DFT results

* gas-phase FeF⁺ production via e⁻ + FeF(CO) → FeF⁺ + CO + 2e⁻: B2GP-PLYP-D3(BJ)//ωB97X-D3(BJ) (remark: not checked against measurements; spin-contaminated) minimum energy thermochemically required for the reaction at 0 K 9.69 eV
* dissociative attachment process e + B(O)H → O + BH⁻ in the gas phase: ωB97M-V//ωB97X-D3(BJ) (remark: not checked against measurements) minimum energy thermochemically required for the reaction at 0 K 9.44 eV
* dissociative attachment process e + GeCl3 → Cl + GeCl2⁻ in the gas phase: ωB97M-V//ωB97X-D3(BJ) (remark: not checked against measurements) minimum energy thermochemically required for the reaction at 0 K 0.47 eV
* the gas-phase ion-pair formation e⁻ + TaCl3(OH) → TaCl2(OH)⁺ + Cl⁻ + e⁻: CCSD(T)//ωB97X-D3(BJ) (remark: not checked against measurements) minimum energy thermochemically required for the reaction at 0 K 7.85 eV
* dissociative attachment process e + AlCl2(NSi2H6) → Cl + AlCl(NSi2H6)⁻ in the gas phase: B2GP-PLYP-D3(BJ)//ωB97X-D3(BJ) (remark: not checked against measurements) minimum energy thermochemically required for the reaction at 0 K 2.89 eV
* reaction CF3CH2CHF2(g) + e⁻ → CF3CH2⁺(g, rearranged) + CHF2(g) + 2e⁻, parent molecule: 1,1,1,3,3-pentafluoropropane: ωB97M-V//ωB97X-D3(BJ) minimum energy thermochemically required for the reaction at 0 K 12.94 eV
* the gas-phase dissociative ionization e⁻ + AlH2(PH3) → AlH(PH3) + H⁺ + 2 e⁻: CCSD(T)//ωB97X-D3(BJ) (remark: not checked against measurements) minimum energy thermochemically required for the reaction at 0 K 15.98 eV
* process e⁻ + GeH3(CF3) → GeH3⁻ + CF3 (DEA, gas phase): B2GP-PLYP-D3(BJ)//ωB97X-D3(BJ) (remark: not checked against measurements) minimum energy thermochemically required for the reaction at 0 K 1.71 eV
* gas-phase ion-pair process e⁻ + Si(SiH3)Cl → SiCl⁺ + SiH3⁻ + e⁻: CCSD(T)//ωB97X-D3(BJ) (remark: not checked against measurements) minimum energy thermochemically required for the reaction at 0 K 8.34 eV
* the gas-phase ion-pair formation e⁻ + C2F5 → C2F4⁺ + F⁻ + e⁻, parent molecule: pentafluoroethyl radical: B2GP-PLYP-D3(BJ)//ωB97X-D3(BJ) (remark: not checked against measurements) minimum energy thermochemically required for the reaction at 0 K 9.62 eV
* gas-phase ion-pair formation e⁻ + Al(allyl)Me2 → AlMe2⁺ + allyl⁻ + e⁻: ωB97M-V//ωB97X-D3(BJ) (remark: not checked against measurements) minimum energy thermochemically required for the reaction at 0 K 8.54 eV
* gas-phase dissociative ionization e⁻ + ZnMe(CH2Ph) → ZnMe⁺ + CH2Ph + 2 e⁻: ωB97M-V//ωB97X-D3(BJ) (remark: not checked against measurements) minimum energy thermochemically required for the reaction at 0 K 9.88 eV
* dissociative attachment process e + ZrF2(OH)2 → F + ZrF(OH)2⁻ in the gas phase: CCSD(T)//ωB97X-D3(BJ) (remark: not checked against measurements) minimum energy thermochemically required for the reaction at 0 K 6.12 eV
* gas-phase dissociative electron attachment e⁻ + 1-C4H8 → CH3CHCHCH2⁻ + H, parent molecule: 1-butene: ωB97M-V//ωB97X-D3(BJ) (remark: not checked against measurements) minimum energy thermochemically required for the reaction at 0 K 3.10 eV
* gas-phase dissociative ionization e⁻ + MgCl(SMe) → MgCl + SMe⁺ + 2 e⁻: ωB97M-V//ωB97X-D3(BJ) (remark: not checked against measurements) minimum energy thermochemically required for the reaction at 0 K 12.42 eV
* gas-phase DI channel e⁻ + ZrH2F2 → 2e⁻ + ZrHF2⁺ + H: PBE0-D3(BJ)//ωB97X-D3(BJ) (remark: not checked against measurements) minimum energy thermochemically required for the reaction at 0 K 10.73 eV
* gas-phase dissociative ionization e⁻ + Ge(OEt) → Ge + OEt⁺ (rearranged) + 2 e⁻: B2GP-PLYP-D3(BJ)//ωB97X-D3(BJ) (remark: not checked against measurements; an atom's spin-orbit lowering may be too small) minimum energy thermochemically required for the reaction at 0 K 10.04 eV
* gas-phase dissociative electron attachment e⁻ + Ti(C5Me5)(OMe) → Ti(OMe) + C5Me5⁻: PBE0-D3(BJ)//ωB97X-D3(BJ) (remark: not checked against measurements; a ground state's spin is unsure) minimum energy thermochemically required for the reaction at 0 K 3.06 eV
* the gas-phase dissociative electron attachment e⁻ + RhOI → RhI + O⁻: ωB97M-V//ωB97X-D3(BJ) (remark: not checked against measurements; unsure, as CCSD(T) disagrees) minimum energy thermochemically required for the reaction at 0 K 1.95 eV
* gas-phase dissociative electron attachment e⁻ + CH2SiMe3 → CH3Si(CH)(CH3)2⁻ + H, parent molecule: trimethylsilylmethyl radical: PBE0-D3(BJ)//ωB97X-D3(BJ) (remark: not checked against measurements) minimum energy thermochemically required for the reaction at 0 K 3.50 eV
* dissociative attachment process e + GeBrI → I + GeBr⁻ in the gas phase: r2SCAN-D4//ωB97X-D3(BJ) (remark: not checked against measurements) minimum energy thermochemically required for the reaction at 0 K 1.33 eV
* gas-phase ion-pair formation e⁻ + 1,3-C4H6 → C2H3⁺ + C2H3⁻ + e⁻, parent molecule: 1,3-butadiene: PBE0-D3(BJ)//ωB97X-D3(BJ) (remark: not checked against measurements) minimum energy thermochemically required for the reaction at 0 K 13.05 eV
* gas-phase DI channel e⁻ + MnBr(CO)5 → 2e⁻ + Mn(CO)5⁺ + Br: ωB97M-V//ωB97X-D3(BJ) (remark: not checked against measurements; far from the other functionals) minimum energy thermochemically required for the reaction at 0 K 9.95 eV
* appearance of I⁺ from gaseous WI6 under electron impact (co-products: WI5 + 2 e⁻): r2SCAN-D4//ωB97X-D3(BJ) (remark: not checked against measurements; includes a large, rough spin-orbit shift; the neutral has a lower form) minimum energy thermochemically required for the reaction at 0 K 11.33 eV
* the gas-phase ion-pair formation e⁻ + MoCl2(NH2) → MoCl(NH2)⁺ + Cl⁻ + e⁻: B2GP-PLYP-D3(BJ)//ωB97X-D3(BJ) (remark: not checked against measurements) minimum energy thermochemically required for the reaction at 0 K 8.36 eV
* dissociative attachment process e + TaF2(OH) → F + TaF(OH)⁻ in the gas phase: PBE0-D3(BJ)//ωB97X-D3(BJ) (remark: not checked against measurements; a ground state's spin is unsure) minimum energy thermochemically required for the reaction at 0 K 5.53 eV
* gas-phase ion-pair formation e⁻ + CuEt → Cu⁻ + C2H5⁺ + e⁻: r2SCAN-D4//ωB97X-D3(BJ) (remark: not checked against measurements) minimum energy thermochemically required for the reaction at 0 K 9.25 eV
* gas-phase ion-pair formation e⁻ + Ru(allyl)2(CO)2 → Ru(allyl)(CO)2⁻ + allyl⁺ + e⁻: ωB97M-V//ωB97X-D3(BJ) (remark: not checked against measurements) minimum energy thermochemically required for the reaction at 0 K 8.86 eV
* the gas-phase dissociative ionization e⁻ + Ca(allyl)2 → Ca(allyl)⁺ + allyl + 2 e⁻: PBE0-D3(BJ)//ωB97X-D3(BJ) (remark: not checked against measurements) minimum energy thermochemically required for the reaction at 0 K 7.70 eV
* gas-phase dissociative electron attachment e⁻ + MeC≡CMe → CH3CCCH2 + H⁻, parent molecule: 2-butyne: CCSD(T)//ωB97X-D3(BJ) (remark: not checked against measurements) minimum energy thermochemically required for the reaction at 0 K 3.14 eV
* the gas-phase dissociative ionization e⁻ + FeCl3 → FeCl2⁺ + Cl + 2 e⁻: ωB97M-V//ωB97X-D3(BJ) (remark: not checked against measurements) minimum energy thermochemically required for the reaction at 0 K 12.52 eV
* gas-phase dissociative electron attachment e⁻ + Mo(EtCp)2 → Mo(EtCp)⁻ + EtCp: r2SCAN-D4//ωB97X-D3(BJ) (remark: not checked against measurements) minimum energy thermochemically required for the reaction at 0 K 4.12 eV